| Compound | Space group | Theory | Interband imaginary permittivity ε″ at 3 eV | Interband imaginary permittivity ε″ at 5 eV |
|---|---|---|---|---|
| InCa₂Si | P2₁/m | r2SCAN | 13 | 6.1 |